Calculated properties

Within r²SCAN, CsMn3ZnSb3 (space group Pma2) is found to have a largest local moment of 4.19 Bohr magnetons, a spontaneous magnetization of 0.00 T and a lowest energy among non-FM spin configurations, referenced to FM of -273 meV per magnetic atom.